DFT results

Within GGA-PBEsol, neutral Ru_Ta (next to 6 Ru and 8 Ta) in RuTa₂ (Cmcm, #63) (simulation box of 36 atoms) is found to have an electronic density of states near the Fermi level (within about 0.4 eV) of 0.752 states/eV per atom. Within HSE06 hybrid DFT, neutral V_Mo in Pd₄Mo (I4/m, #87) (30-atom supercell, Mo-rich conditions) (remark: doubtful: it includes the strain energy of another functional's geometry) is found to have a formation enthalpy of 2.0 eV. Within HSE03, NiPd₄Fe₃ (C2/m, #12) (remark: doubtful: the cells may be in different spin or electronic states, so their differences needn't come from the stated change) is found to have an electronic density of states near the Fermi level (within about 0.4 eV) of 0.379 states/eV per atom, a degree of spin polarisation around EF of -46.64 % and a maximum local spin moment of 3.647 μ_B. MnTiO₄(100) surface (I-4m2, #119) (slab thickness = 3.7 Å) was studied in HSE06 hybrid DFT, where its net magnetic moment μ equals 0.5 μ_B/atom. In_Tl (next to 3 S) in Tl₃SCl (C2/m, #12) (site fraction 1/18) was studied in rMS-RPBEl (remark: doubtful: it includes the strain energy of another functional's geometry), where its energy of substitution equals 0.0 eV. Within GGA-PBEsol, ordered TaSi₀.₅Ge₀.₅ (Pmm2, #25) is found to have an electronic density of states near the Fermi level (within about 0.4 eV) of 0.383 states/eV per atom. Within MACE-MPA-0 (machine-learned potential), the (11-20) surface of AgAl7 (R-3m) (4.3 Å film) is found to have a surface energy of 0.9 J m⁻². Neutral V_Ag in AgNaF₂ (P6₃/mmc, #194) (simulation box of 32 atoms) was studied in DD-r²SCANH (remark: doubtful), where its calculated widest gap in the density of states around EF equals 3.197 eV. Within rVV10, Si₂Se (Cmcm, #63) is found to have an E_f of -0.1 eV atom⁻¹. Pb_Si in C40 CrSi₂ (P6₂22, #180) (site fraction 1/18) was studied in r2SCAN meta-GGA, where its a equals 4.437 angstrom, its lattice parameter c equals 6.399 angstrom, its average distance from the impurity site to the 10 nearest atoms equals 2.639 angstrom and its volume change per atom equals 4.664 %. Neutral Ca_Hf in Al₂Cu₄HfCa (P-6m2, #187) (simulation box of 32 atoms) was studied in HISS, where its electronic density of states near the Fermi level (within about 0.4 eV) equals 0.328 states/eV per atom. Within GGA-PBEsol, Ni₄CoFe₅ (P4/mmm, #123) is found to have an electronic density of states near the Fermi level (within about 0.4 eV) of 0.991 states/eV per atom, a degree of spin polarisation around EF of -19.12 % and a maximum local spin moment of 2.587 μ_B.